Simulation summary

Na3Zn4F12 in Im-3 by r2SCAN -> magnetic moment on the zinc atom 0.09 μB, magnetic moment on the fluorine atom 0.05 μB
SrIn2NpF8 in Pmmm by r²SCAN+U -> magnetic moment on the neptunium atom 2.62 μB
CeCu3Mn4O12 in Im-3 by r²SCAN+U -> magnetic moment on the cerium atom 0.09 μB, magnetic moment on the copper atom -0.62 μB, magnetic moment on the manganese atom 3.09 μB, magnetic moment on the oxygen atom -0.11 μB
C8H11Cl3CuN4O3 in P-1 by r²SCAN+rVV10 -> magnetic moment on the copper atom 0.60 μB
MnIn2PaO6 in R3 by r²SCAN+U -> magnetic moment on the manganese atom 4.28 μB, magnetic moment on the protactinium atom 0.67 μB
FeZn in P4/mmm by r2SCAN -> magnetic moment on the iron atom 2.73 μB, magnetic moment on the zinc atom -0.08 μB
Ba6RuAg in P-31c by r2SCAN -> magnetic moment on the ruthenium atom 0.06 μB
BiNpN in P4/nmm by r2SCAN -> magnetic moment on the neptunium atom 2.83 μB, magnetic moment on the nitrogen atom -0.21 μB
RhPd5 in Cmmm by r2SCAN -> magnetic moment on the rhodium atom 1.34 μB
NiV3(PO4)4 in Pm by r²SCAN+U -> magnetic moment on the nickel atom 1.70 μB
K2AgMnCl6 in C2/m by r²SCAN+U+rVV10 -> magnetic moment on the silver atom -0.22 μB, magnetic moment on the manganese atom 4.15 μB
FeTiRuO6 in P-31c by r²SCAN+U -> magnetic moment on the iron atom 3.98 μB, magnetic moment on the titanium atom 0.04 μB, magnetic moment on the ruthenium atom -1.43 μB, magnetic moment on the oxygen atom -0.06 μB
ScCrS3 in R-3 by r2SCAN -> magnetic moment on the scandium atom 0.04 μB, magnetic moment on the chromium atom 2.75 μB, magnetic moment on the sulfur atom -0.04 μB
Eu2Mn(BO3)2 in C2/m by r²SCAN+U -> magnetic moment on the europium atom 6.77 μB, magnetic moment on the manganese atom -4.24 μB
Ni2RhCu2 in C2/m by r2SCAN -> magnetic moment on the nickel atom 0.72 μB, magnetic moment on the rhodium atom 0.59 μB, magnetic moment on the copper atom 0.06 μB
K2LiPt2O6 in C2/m by r2SCAN -> magnetic moment on the platinum atom 0.16 μB
BaCo2AsP in I4mm by r2SCAN -> magnetic moment on the cobalt atom 0.59 μB
Ba7Mn(BO3)6 in R-3 by r²SCAN+U -> magnetic moment on the manganese atom 2.77 μB
Rh2AsO6 in Pnnm by r2SCAN -> magnetic moment on the rhodium atom 0.23 μB
YMnGaO5 in Pbam by r²SCAN+U -> magnetic moment on the manganese atom 2.60 μB
Bi2ScIrO8 in Cmmm by r2SCAN -> magnetic moment on the iridium atom 0.56 μB
Ag3MoBr2Cl6 in C2/m by r²SCAN+U+rVV10 -> magnetic moment on the molybdenum atom 1.98 μB, magnetic moment on the bromine atom -0.22 μB
VFeNi14 in P4/mmm by r2SCAN -> magnetic moment on the vanadium atom -0.56 μB, magnetic moment on the iron atom 3.23 μB
Ba2UNpS6 in P21/c by r²SCAN+rVV10 -> magnetic moment on the uranium atom 1.38 μB, magnetic moment on the neptunium atom 3.44 μB